Compound & Space group & Case & Functional & Density of states within about 0.4 eV of the Fermi level [states/eV per atom] \\
\hline
Sr2Hg2CTe & P-6 & on the lattice of Ca2Hg2CTe & DFT-PBE & 0.300 \\